Simulation summary

model SiOCH: methylated a-SiO2, 2.8 Si-CH3 nm⁻², 1.4 OH nm⁻², dicarbonyl(methylcyclopentadienyl)(nitrosyl)molybdenum adsorbed, 1.45 nm² cell, gas at 10 Pa by transition-state theory on rev-vdW-DF2//r2SCAN+rVV10 (remark: not checked against measurements; one patch of a glass that a learned potential made; the slab may have a lower form) → log10(θ) at adsorption-desorption equilibrium for the intact molecule, 250 °C, reactions ignored -8.5
amorphous Al2O3 with 7.2×10¹⁴ OH/cm², bis(cyclopentadienyl)dihydridomolybdenum adsorbed on a full inhibitor layer of acetic acid (bound by AcOH + OH* → C2H3O2* + H2O; 5.4 per nm²), 1.11 nm² cell, gas at 10 Pa by transition-state theory on r2SCAN+rVV10 (remark: not checked against measurements; one patch of a glass that a learned potential made; the reference layer relaxed to a lower form; the slab has a lower form; with estimated vibrations) → log10(θ) at adsorption-desorption equilibrium for the intact molecule, 250 °C, reactions ignored -7.8
amorphous Si3N4 film surface with NH2 and NH site densities of 4.3 and 4.3 nm⁻², respectively, MoO2Cl2 adsorbed on a full inhibitor layer of acetic acid (bound by AcOH + NH2* → C2H3O2* + NH3; 4.3 per nm²), 1.16 nm² cell, gas at 10 Pa by transition-state theory on r2SCAN+rVV10 (remark: not checked against measurements; one patch of a glass that a learned potential made; the slab has a lower form; with estimated vibrations) → log10(θ) at adsorption-desorption equilibrium for the intact molecule, 400 °C, reactions ignored -5.5
TiN (100), bare, tricarbonyl(2,3-dimethylbutadiene)ruthenium adsorbed on a full inhibitor layer of acetylacetone (enol) (bound by Hacac → C5H7O2* + ½ H2; 3.4 per nm²), less one molecule per cell,, 1.78 nm² cell, gas at 10 Pa by transition-state theory on rev-vdW-DF2//r2SCAN+rVV10 (remark: not checked against measurements; its electronic state is in doubt; with estimated vibrations) → log10(θ) at adsorption-desorption equilibrium for the intact molecule, 250 °C, reactions ignored -11.6
clean Ru(0001), RuO4 adsorbed on a full inhibitor layer of trimethoxy(propyl)silane (bound by Si(nPr)(OMe)3 → SiC6H15O3* + ½ H2; 1.9 per nm²), less one molecule per cell,, 1.57 nm² cell, gas at 10 Pa by transition-state theory on rev-vdW-DF2//r2SCAN+rVV10 (remark: not checked against measurements; its electronic state is in doubt; with estimated vibrations) → log10(θ) at adsorption-desorption equilibrium for the intact molecule, 250 °C, reactions ignored 0.0
clean W(110), bis(ethylcyclopentadienyl)ruthenium adsorbed on a full inhibitor layer of pyridine (bound by pyridine → C5H4N* + ½ H2; 4.7 per nm²), less one molecule per cell,, 1.48 nm² cell, gas at 10 Pa by transition-state theory on optB88-vdW//r2SCAN+rVV10 (remark: not checked against measurements; with estimated vibrations) → log10(θ) at adsorption-desorption equilibrium for the intact molecule, 250 °C, reactions ignored -4.0
amorphous HfO2 with 6.7 OH per nm², tricarbonyl(trimethylenemethane)ruthenium adsorbed on a full inhibitor layer of 3-hexyne (bound by hexyne + H* → C6H11*; 2.5 per nm²), less one molecule per cell,, 1.19 nm² cell, gas at 10 Pa by transition-state theory on r2SCAN+rVV10 (remark: not checked against measurements; one patch of a glass that a learned potential made; with estimated vibrations) → log10(θ) at adsorption-desorption equilibrium for the intact molecule, 250 °C, reactions ignored -6.9